Simulation summary

V$_6$MnIn (Pm$\bar{3}$) by DFT-r2SCAN → CIELAB lightness L* 82, CIE 1976 a* coordinate 2, color parameter b* 4, chroma C* 4
IrAl$_5$ (I4/mcm) by DFT-r2SCAN → CIELAB lightness L* 78, CIE 1976 a* coordinate 0.00, color parameter b* 1, chroma C* 1
CaLaSn (I4/mmm) by DFT-r2SCAN → CIELAB lightness L* 74, CIE 1976 a* coordinate 2, color parameter b* -1, chroma C* 2
Mg2PdAu4 (I4/mmm) by DFT-r2SCAN → CIELAB lightness L* 84, CIE 1976 a* coordinate 2, color parameter b* 3, chroma C* 4
Ca$_2$Ni$_4$GaGe$_3$ (P$\bar{4}$m2) by DFT-r2SCAN → CIELAB lightness L* 81, CIE 1976 a* coordinate 0.00, color parameter b* 13, chroma C* 13
PdGa$_2$ (Cmce) by DFT-r2SCAN → CIELAB lightness L* 82, CIE 1976 a* coordinate 5, color parameter b* 2, chroma C* 5
NbRhGa (P-6m2) by DFT-r2SCAN → CIELAB lightness L* 81, CIE 1976 a* coordinate 1, color parameter b* 1, chroma C* 1
Co$_2$NiPd (P4/nmm) by DFT-r2SCAN → CIELAB lightness L* 86, CIE 1976 a* coordinate 1, color parameter b* 2, chroma C* 2
MgNiGa (Imma) by DFT-r2SCAN → CIELAB lightness L* 79, CIE 1976 a* coordinate 4, color parameter b* 6, chroma C* 7
ZrNiRhCu (Pmmm) by DFT-r2SCAN → CIELAB lightness L* 84, CIE 1976 a* coordinate -1, color parameter b* 1, chroma C* 1
Y$_3$Ir$_2$Zn (P4/mmm) by DFT-r2SCAN → CIELAB lightness L* 74, CIE 1976 a* coordinate 4, color parameter b* 12, chroma C* 12
FeZn (Pmma) by DFT-r2SCAN → CIELAB lightness L* 80, CIE 1976 a* coordinate -2, color parameter b* 6, chroma C* 6
AgSe4 (P21/c) by r²SCAN+rVV10 → CIELAB lightness L* 79, CIE 1976 a* coordinate -2, color parameter b* 13, chroma C* 13
LaZn2Ga (Amm2) by DFT-r2SCAN → CIELAB lightness L* 84, CIE 1976 a* coordinate -1, color parameter b* 1, chroma C* 1
Hf$_2$ZrTiN (P4/mmm) by DFT-r2SCAN → CIELAB lightness L* 74, CIE 1976 a* coordinate 2, color parameter b* 4, chroma C* 4
MgAg2In (P63/mmc) by DFT-r2SCAN → CIELAB lightness L* 84, CIE 1976 a* coordinate 0.00, color parameter b* -3, chroma C* 3
LaAu$_2$GaAl$_4$ (P4/nmm) by DFT-r2SCAN → CIELAB lightness L* 75, CIE 1976 a* coordinate 0.00, color parameter b* -2, chroma C* 2
SrLa$_3$O$_4$Se$_3$ (Amm2) by DFT-r2SCAN → CIELAB lightness L* 63, CIE 1976 a* coordinate -2, color parameter b* 7, chroma C* 7
Pd3AgTe (P21/m) by DFT-r2SCAN → CIELAB lightness L* 79, CIE 1976 a* coordinate 0.00, color parameter b* 7, chroma C* 7
Y$_2$Pd$_3$AgAl$_4$ (P$\bar{4}$m2) by DFT-r2SCAN → CIELAB lightness L* 82, CIE 1976 a* coordinate 2, color parameter b* 14, chroma C* 14
TiCuZnIn (Pmmm) by DFT-r2SCAN → CIELAB lightness L* 70, CIE 1976 a* coordinate 6, color parameter b* -3, chroma C* 7
BaNiZn$_2$ (Cmcm) by DFT-r2SCAN → CIELAB lightness L* 79, CIE 1976 a* coordinate 1, color parameter b* 5, chroma C* 5
Sr$_2$Ir$_2$Si (C2/c) by DFT-r2SCAN → CIELAB lightness L* 72, CIE 1976 a* coordinate 0.00, color parameter b* -1, chroma C* 1
CaPd$_4$Si$_4$ (P4$_2$/nmc) by DFT-r2SCAN → CIELAB lightness L* 79, CIE 1976 a* coordinate -2, color parameter b* 3, chroma C* 4